Computed values

| formula | space group | method | volume per atom [Å³ per atom] |
|---|---|---|---|
| Zn2SnGePAs3 | P1 | r2SCAN+D3(BJ) | 22.8 |